First-principles data

- amorphous SiO2 with 4.1 OH per nm², reaction O-H* + Al(iBu)3 → O-Al(iBu)2* + isobutane (Al(iBu)3 = triisobutylaluminium), 1.45 nm² cell, gas at 10 Pa: transition-state theory on rev-vdW-DF2//r2SCAN+rVV10 (remark: this method missed its lab check on sticking probabilities; one patch of a glass that a learned potential made; the reference surface relaxed to a lower form; the slab has a lower form) log10 of the back-reaction rate constant in s⁻¹ at 250 °C -5.0, log10 of the reaction probability at 250 °C 0.0
- HfZrO4 (Pc), interstitial H next to interstitial O, polar orthorhombic phase, Hf and Zr in alternate (001) planes, charge 0, spin 1/2, about C1 symmetry, nucleus: H with 1 O at 0.99 Å and 1 Zr at 2.27 Å, part of the defect, 3.2 Å from the atom with the most spin: HSE06 hybrid DFT (remark: this charge is never the stable one) ¹H Fermi contact coupling 3.62 MHz, axial component b of the ¹H hyperfine tensor (with A∥ = a + 2b) 2.25 MHz, local spin population from Voronoi analysis 0.002 electrons, PAW-sphere s spin population of the atom 0.001 electrons
- InP, (C_P + S_P) complex, charge 0, Cs symmetry, local vibrational mode: the 2nd highest of 3: HSE06 at r2SCAN's lattice harmonic frequency calculated in the 64-atom host supercell with one k-point 537 cm^-1
- gas-phase reaction W(CH3)6 → W(CH2)(CH3)4 + CH4: ωB97M-V//PBE0-D3(BJ) (remark: not checked against measurements; a species has a lower, rearranged form) reaction enthalpy ΔrH at T = 298 K 3.4 kJ mol⁻¹
- Cd2Au4Ca (#139), structure optimized with r2SCAN: r2SCAN + Boltzmann transport with a constant mean free path (remark: this method missed its lab check; a component's sign depends on the scattering that is assumed; the bands' parts of the mean Hall coefficient nearly cancel, so unequal scattering could change even its sign) ordinary RH (B ∥ a, B → 0, 295 K) -0.205 ×10⁻¹⁰ m³/C, 295 K low-field ordinary Hall coefficient (B along c, electrons negative, holes positive) 1.79 ×10⁻¹⁰ m³/C, direction-averaged initial slope dρ_H/dB of the ordinary Hall resistivity at 295 K (negative if electron-like) 0.459 ×10⁻¹⁰ m³/C
- Ta2N (#162), point defect Si_N, most favorable crystallographically distinct site: optB86b-vdW on r2SCAN geometries (remark: not checked against measurements) dissolution energy of Si with bulk Si and N2 as reference states 5.25 eV
- amorphous SiO2 between TaN(001) electrodes with 4.0 more O per nm², O atom (bonded to 2 Si at 1.61 to 1.63 Å with an angle of 146°; 5.3 Å into the amorphous SiO2 from the electrode's outer plane) in a stack: LAK ΔSCF on r2SCAN geometries (remark: atoms' shifts narrowly missed their lab check; one small model of the interface; the oxide's binding energies are probably too high) XPS binding energy of O 1s with respect to the Fermi level, calibrated to a single experimental line 532.82 eV
- MoO(OH)N(ads) on β-Mo2N(001) (Mo/N-term.): r2SCAN+rVV10//rev-vdW-DF2 (remark: the same calculation in rev-vdW-DF2 missed its lab check) formation energy w.r.t. Mo(s) + NH3(g) + H2O(g) + H2(g) -2.13 eV
- zb-ZnO:Sr with Sr on 8.33% of cation sites, no applied stress, one SQS realization with cell contents Zn44Sr4O48: r2SCAN+rVV10 (remark: not checked against measurements) lattice parameter a 4.606 Å
- interstitial H in amorphous In-Ga-Zn oxide (In:Ga:Zn = 1:1:4): HISS (remark: a learned potential made the glass; not checked against measurements; leaves out levels buried in the valence band; some of its traps are shallow in r2SCAN, and may ionise in a larger cell) standard deviation over sites of the filled Kohn-Sham defect level (charge -1, as a hydroxyl beside two trapped electrons) 0.61 eV
- bare molybdenum(110), reaction MoO2Cl2 → MoO2Cl2* (between the inhibitors) at a full inhibitor layer of ethanethiol (bound by EtSH → C2H5S* + ½ H2; 5.9 per nm²), 1.54 nm² supercell, gas pressure 10 Pa: transition-state theory on optB88-vdW//r2SCAN+rVV10 (remark: not checked against measurements; from a constrained structure, not a true saddle; the adsorbed precursor is ionized, so this holds only at about one per cell; the inhibitors move aside, over an unknown barrier; the top may be a constrained point on the way into the layer; with estimated vibrations) Ea(from adsorbed state, 400 °C) in the Arrhenius rate law 1.06 eV, log10 k_fwd (k_fwd in s⁻¹, adsorbed reactant) at 400 °C 4.2
- Be and Si co-doped wurtzite GaN (16.7% and 16.7% of cation sites, respectively), no applied stress, one SQS realization with cell contents Ga32Be8Si8N48: DFT (PBEsol) (remark: not checked against measurements) lattice parameter a 3.088 Å, cell parameter c 5.022 Å
- AlN (#216), cadmium replacing aluminum at the intrinsic stacking fault on the (111) plane, net charge -1 e: r2SCAN (VASP) net atomic charge of Cd from Bader analysis, site nearest the fault plane 0.9 e, minimum Cd–N separation for the site nearest the fault plane 2.158 Å, distance of the Cd atom from its nominal position when occupying the site nearest the fault plane 0.03 Å, Bader charge on Cd in the bulk-like region far from the fault 0.9 e, shortest Cd–N bond length far from the fault 2.163 Å, distance of the Cd atom from its ideal site in the bulk-like region far from the fault 0.01 Å
- gas-phase ion-pair formation e⁻ + B(NMe2) → B⁺ + NMe2⁻ + e⁻: CCSD(T)//ωB97X-D3(BJ) (remark: not checked against measurements) thermodynamic threshold energy at 0 K 12.85 eV
- gas-phase reaction SiHMe(OEt)2 → SiHMe(OEt) + OEt: a collision-limit estimate on PBE0-D3(BJ) (remark: not checked against measurements) common logarithm of an upper bound on the high-pressure-limit rate constant in s⁻¹ at 200 °C -31.0, common logarithm of an upper bound on the high-pressure-limit rate constant in s⁻¹ at 300 °C -22.0, common logarithm of an upper bound on the high-pressure-limit rate constant in s⁻¹ at 400 °C -15.7
- α-Al2O3, (C_Al + F_O) complex, charge 0, C1 symmetry, local vibrational mode: the 2nd highest of 2: RPBE at r2SCAN's lattice (remark: its lab check passed, but had no case like this; may lie within the host's longitudinal optical band) harmonic wavenumber 883 cm^-1
- NiSi (#62), hop of a host Ni atom into an adjacent Ni vacancy, migration path of 2.64 Å, initial-to-final site vector (-0.5, 0, 0.12) in crystal coordinates: RPBE (remark: not checked against measurements) activation barrier for the jump 2.25 eV
- rupture of the Si–Br bond of the post-halogen-etch silicon model cluster Si(SiH3)3–Br by HF(aq), no further explicit waters, etchant at 1 mol/L, direct path with no adduct: ωB97M-V/C-PCM//B3LYP-D4 (remark: this method missed its lab check) ΔGRC relative to isolated reactants (T = 25 °C) 20.7 kJ mol⁻¹, transition-state free energy relative to infinitely separated reactants at 25 °C (Si–F bond forms as Si–Br bond breaks, with H transfer) 147.1 kJ mol⁻¹, G(product complex) − G(separated reactants) at 25 °C 15.4 kJ mol⁻¹
- (001)-oriented Si with an otherwise Cl-saturated 2×1 surface reconstruction, reaction SiH2Br2(g) → SiH2Br* + Br* (dissociative adsorption) at the two atoms of one dimer (bare Si and bare Si), cell area 2.36 nm²: transition-state theory on HSE06-D3(BJ)//r2SCAN+rVV10 with a ωB97M-V cluster correction (remark: r2SCAN+rVV10 missed its lab check on barriers) log10 k for the surface reaction of the adsorbed reactant (k in s⁻¹, 1000 °C) 11.3
- Ir_Pt in free-standing monolayer 1T-PtSe2: HSE06 hybrid DFT (remark: the spin is unsure; such sites, shapes and spins missed their lab check) N_↑ − N_↓ (q = +1) 0.0 μ_B
- Si-terminated Mo3Si(110) with an adlayer of OH, supercell area of 1.35 nm²: optB88-vdW//rev-vdW-DF2 (remark: not checked against measurements) mean energy of formation per adsorbate from H2O(g) and H2(g) at 0.7 per nm² -0.86 eV, mean energy of formation per adsorbate from H2O(g) and H2(g) at 8.9 per nm² -0.95 eV
- bulk anatase (I41/amd) TiO2: one-shot HSE06 on r2SCAN+rVV10 orbitals and geometries (remark: not checked against measurements; these methods wrongly put other TiO2 phases below rutile) energy relative to bulk rutile (P42/mnm) -90.5 meV per cation
- AlBr* + * → Al* + Br* on W(110), with * a surface site: harmonic transition-state theory on optB88-vdW//rev-vdW-DF2 (remark: the same calculation in rev-vdW-DF2 missed its lab check on barriers; an earlier saddle may be higher) 200 °C forward rate constant, log10(k/s⁻¹) 9.2, 300 °C forward rate constant, log10(k/s⁻¹) 9.7, 400 °C forward rate constant, log10(k/s⁻¹) 10.1, log10 of the site-normalized backward rate constant in s⁻¹ at unit coverages, 300 °C 7.8, log10 of the reactive sticking coefficient at 300 °C 0.0
- germanium adatom on a free-standing trigonal-prismatic (2H) MoS2 monolayer: r2SCAN+rVV10 (remark: such values missed their lab check) (2+/1+) thermodynamic transition level above the valence band edge 0.05 eV, (2+/1+) thermodynamic transition level below the conduction band edge 1.72 eV, absolute (+2/+1) transition level (vacuum level = 0) -6.11 eV, (1+/0) thermodynamic transition level above the valence band edge 0.89 eV, (1+/0) thermodynamic transition level below the conduction band edge 0.88 eV, absolute (+1/0) transition level (vacuum level = 0) -5.27 eV
- m-HfO2, (V_O + H_i) complex, charge +1, at a 3-fold site of O, C1 symmetry, local vibrational mode: the highest of 2: r2SCAN meta-GGA (remark: the H fills the vacancy) harmonic wavenumber 1348 cm^-1, ω_harm (defect H → D) 967 cm^-1
- P in place of one Ta atom 0.6 Å below the N-terminated ε-TaN(10-11) surface, P relaxes off the site: rev-vdW-DF2 height of the phosphorus atom over the uppermost atoms of the pristine surface 0.92 Å, off-site displacement of P 2.33 Å, P–N nearest-neighbour distance 1.68 Å, QTAIM charge of P 0.36 e, maximum displacement of the host atoms 0.20 Å
- Yb on the Ga site at the 180° domain boundary on the (10-10) plane in wurtzite GaN, IDB* boundary (zigzag), defect carrying charge 0, sheet density of one defect per 99 Å², wall translated with a flat profile: r2SCAN+rVV10 (remark: not checked against measurements) activation energy of the single wall step that crosses the defect, taken in the easier direction 3.355 eV, activation energy for the domain wall to step through the defect (harder direction) 3.532 eV, overall activation energy for the domain wall to cross the defect, easier direction 3.552 eV, overall migration barrier of the domain wall past the defect in the harder direction 3.571 eV, energy barrier for moving the defect-free domain wall over the same wall area 3.439 eV
- amorphous 5:1:6 indium-gallium-zinc oxide, O atom (bonded to 1 In, 1 Ga and 2 Zn at 1.85 to 2.11 Å), defect-free, melt-quenched sample 4: r2SCAN with semicore states (remark: such values missed their lab check; a learned potential made the glass) C_Q(¹⁷O) 2.89 MHz
- amorphous Al2O3 on cubic bixbyite In2O3(001), O atom (bonded to 2 Al at 1.77 to 1.79 Å and 2 In at 2.23 to 2.46 Å; 4.4 Å from the defect's centre; at the interface) at an O vacancy (charge +2; 1.2 Å into the amorphous Al2O3 from the interface) in a stack: HSE06 ΔSCF (remark: atoms' shifts narrowly missed their lab check; one small model of the interface; not converged with the cell's size) O 1s core-level shift relative to the same atom in the defect-free structure 1.79 eV
- the gas-phase dissociative electron attachment e⁻ + GeH3(SiMe3) → GeH3⁻ + SiMe3: B2GP-PLYP-D3(BJ)//ωB97X-D3(BJ) (remark: not checked against measurements) thermodynamic threshold energy at 0 K 1.74 eV
- Cl2/monoclinic ZrO2(-111) adsorption system, bare surface, molecular adsorbate, areal density 0.75 nm⁻²: r2SCAN+rVV10 (remark: not checked against measurements; at best metastable, as a reacted form is lower in r2SCAN+rVV10) adsorption energy (negative if bound) -0.74 eV
- amorphous Ga-Zn oxide (Ga:Zn = 1:2), 84 O atoms, defect-free, quenched sample 2: LAK on r2SCAN geometries (remark: such values missed their lab check; a learned potential made the glass) site-averaged absolute value of C_Q for ¹⁷O (all O sites) 3.46 MHz, ¹⁷O QCC C_Q (mean magnitude over the 39 oxygen atoms coordinated to 3 metal centers) 4.50 MHz, ¹⁷O QCC C_Q (mean magnitude over the 44 oxygen atoms coordinated to 4 metal centers) 2.51 MHz